crystal  space group  system  functional  result
NbNi$_{2}$Al$_{3}$  P4/mmm  -  rMS-RPBEl  V/N 13.5 Å^3/atom
FePt4Zn  P4/mmm  -  DFT (r2SCAN)  formation energy -0.37 eV/atom
SnSi3O8  C2  +3% biaxial strain in the (001) plane  DFT (r2SCAN)  V/N 16.0 Å^3/atom
Mg$_{5}$CuNi$_{2}$O$_{8}$  P4/mmm  -  MACE-MPA-0 (machine-learned potential)  arithmetic mean of the Voigt and Reuss shear moduli 98.38 GPa; aggregate Young's modulus Y (VRH) 245.8 GPa; second-order elastic constant C$_{11}$ 271.8 GPa; second-order elastic constant C$_{12}$ 108.6 GPa; second-order elastic constant C$_{13}$ 109.5 GPa; second-order elastic constant C$_{33}$ 272.3 GPa